Within r2SCAN meta-GGA, PdZr2Th (space group Cmcm, no. 63) is found to have a Fermi velocity of 3.06 10⁵ m/s.